Computed values

Compound, Space group, Case, Theory, Remark, Result
Ir2CoNi, I4/mmm, "Zn atom occupying a Ni lattice site, substituted fraction x = 1/8", r2SCAN+rVV10, doubtful, total spin moment ms of the cell 32.02 μ_B
In2MnTeO8, Cmmm, "Pb substituting for In, 1 in 4", GGA-PBEsol, -, total spin moment ms of the cell 5.074 μ_B; maximum spin magnetic moment on a single atom 2.271 μ_B
CaO, -, "Br atom occupying an O lattice site, substituted fraction x = 1/16", r²SCAN, "doubtful: the moment doesn't fit the electron count, so bands are partly filled on this k-mesh", total spin moment ms of the cell 0.747 μ_B; maximum spin magnetic moment on a single atom 0.022 μ_B
V2Sn2S3Se5, -, "neutral S-site vacancy (site 1 of 3) in a sheet, 36-atom simulation cell", GGA-PBEsol, -, total spin moment ms of the cell 2.03 μ_B; maximum spin magnetic moment on a single atom 0.606 μ_B
In5As3S3, Pm, "Zn atom occupying an In lattice site (next to 4 As), substituted fraction x = 1/15", DFT-LDA, doubtful, total spin moment ms of the cell 0.004 μ_B; maximum spin magnetic moment on a single atom 0.001 μ_B
Mo3VS3Se5, P3m1, "Ti substituting for Mo (site 1 of 3), 1 in 9", r²SCAN, doubtful, total spin moment ms of the cell 3.53 μ_B
SiO2, Ibam, "Zn atom occupying a Si lattice site (site 2 of 2), substituted fraction x = 1/12", HLE17, -, total spin moment ms of the cell 1.992 μ_B; maximum spin magnetic moment on a single atom 0.647 μ_B
CaNi4Sn2, I4/mcm, "Fe atom occupying a Ni lattice site, substituted fraction x = 1/16", HSE03, doubtful, total spin moment ms of the cell 5.444 μ_B
Fe3Al2Si3, P-1, "Br atom occupying a Si lattice site (6-fold site), substituted fraction x = 1/12", rMS-RPBEl, -, total spin moment ms of the cell 1 μ_B; maximum spin magnetic moment on a single atom 1.045 μ_B
K4MnCl6, Im-3m, "S atom occupying a Cl lattice site, substituted fraction x = 1/18", r²SCAN, -, total spin moment ms of the cell 14 μ_B; maximum spin magnetic moment on a single atom 4.571 μ_B
Ge2STe, Pmc21, "Al atom occupying a Ge lattice site (next to 1 S), substituted fraction x = 1/16", r2SCAN+rVV10, doubtful, total spin moment ms of the cell 0.111 μ_B; maximum spin magnetic moment on a single atom 0.018 μ_B
BaMg2P2, I4/mmm, "Si atom occupying a P lattice site, substituted fraction x = 1/18", WC, doubtful, total spin moment ms of the cell 0.250 μ_B; maximum spin magnetic moment on a single atom 0.104 μ_B
Ga2AlP2As, P3m1, "neutral Al vacancy (next to 1 As and 3 P), 36-atom cell", r²SCAN, "doubtful: the moment doesn't fit the electron count, so bands are partly filled on this k-mesh", total spin moment ms of the cell 2.121 μ_B; maximum spin magnetic moment on a single atom 0.274 μ_B
InSb, P3m1, "Re atom occupying an In lattice site, substituted fraction x = 1/18", r2SCAN+D3(BJ)-ATM, "doubtful: the moment doesn't fit the electron count, so bands are partly filled on this k-mesh", total spin moment ms of the cell 0.750 μ_B; maximum spin magnetic moment on a single atom 0.437 μ_B
MgCuVO4, Cmcm, "P atom occupying an O lattice site (4-fold site), substituted fraction x = 1/16", r²SCAN, -, total spin moment ms of the cell 1 μ_B; maximum spin magnetic moment on a single atom 0.247 μ_B
D022 VPd3, I4/mmm, "Ta substituting for V, 1 in 8", r²SCAN, doubtful, total spin moment ms of the cell 9.241 μ_B